Task: estimate the HSE06 on r2SCAN geometries result for an O atom (bonded to 1 In and 3 Zn; 2.79 Å from the defect) at interstitial H (charge -1; as a hydroxyl; nearest metals Zn at 2.2 Å, Zn at 2.3 Å, In at 2.5 Å, In at 2.6 Å and In at 2.7 Å) in amorphous InGaZnO4 (cooled at 270 K/ps) (remark: such values missed their lab check; a learned potential made the glass; metals trap two of the electrons, and in HSE06 such forms are almost never as stable as charge +1; includes a lasting rearrangement of the glass).
Answer: quadrupole coupling C_Q of ¹⁷O 2.55 MHz